{"compound": "MnPd2In", "space_group": "Fm-3m", "method": "PBEsol+SOC", "density of states within about 0.2 eV of the Fermi level [states/eV per atom]": 0.472, "largest spin moment on one atom [μB]": 3.863, "largest orbital moment on one atom, in size [μB]": 0.012, "experiment": "ordered moment = 4.3 μB (cubic, for Mn, 4.2 K)"}
{"compound": "CrRu2ZnCd", "space_group": "Pmmn", "system": "on the lattice of CrRu2ZnGa", "method": "r2SCAN", "density of states within about 0.4 eV of the Fermi level [states/eV per atom]": 0.787, "spin polarisation near the Fermi level [%]": 27.05, "largest spin moment on one atom [μB]": 1.488}